Computed values

## L12-ordered CrPt$_{3}$
BEEF-vdW results
remark: in its own antiferromagnetic order
net magnetization: 0.0 μB per atom
observed: saturation moment per atom 0.545 μB (Cu3Au type, 0 K, ordered state)

## IrSi3 (space group P63mc)
rVV10 results
net magnetization: 0.0 μB per atom

## Magnéli phase V$_{4}$O$_{7}$
rVV10 results
net magnetization: 0.5 μB per atom

## CrAs (space group Pnma)
rVV10 results
remark: in its own antiferromagnetic order
net magnetization: 0.0 μB per atom
observed: CrAs (zincblende, F-43m): saturation moment per atom 1.5 μB (film, 300 K, epitaxial on GaAs(001), field in plane, SQUID magnetometry)

## FeGe$_{2}$ (space group I4/mcm)
LAK results
remark: in its own antiferromagnetic order
net magnetization: 0.0 μB per atom

## rocksalt EuO
r2SCAN+D3 results
net magnetization: 3.5 μB per atom
observed: saturation moment per atom 3.4 μB (NaCl type, 0 K)

## TiFe (space group Pm$\bar{3}$m)
r2SCAN meta-GGA results
net magnetization: 0.0 μB per atom

## RbOs$_{2}$O$_{6}$ (space group Fd$\bar{3}$m)
revTPSS results
net magnetization: 0.0 μB per atom

## GdRh2Si2 (space group I4/mmm)
optB88-vdW results
remark: in its own antiferromagnetic order
net magnetization: 0.0 μB per atom

## Fe3P (space group I-4)
PBE0 results
net magnetization: 2.2 μB per atom
observed: saturation moment per atom 1.44 μB (saturation, extrapolated)

## Ru$_{2}$VGe (space group Fm$\bar{3}$m)
r2SCAN meta-GGA results
remark: in its own antiferromagnetic order
net magnetization: 0.0 μB per atom

## Heusler Ru2MnSi (space group Fm-3m)
r2SCAN0 results
remark: in its own antiferromagnetic order
net magnetization: 0.0 μB per atom

## hexagonal Ce$_{3}$Al
SCAN results
net magnetization: 1.0 μB per atom

## A15 V$_{3}$Ga (space group Pm$\bar{3}$n)
vdW-DF-cx results
net magnetization: 0.0 μB per atom

## V5Ge3 (space group I4/mcm)
HSEsol results
remark: in its own antiferromagnetic order
net magnetization: 0.0 μB per atom

## Mn$_{5}$Si$_{3}$O$_{12}$ (space group Ia$\bar{3}$d)
r2SCAN+U results
net magnetization: 1.1 μB per atom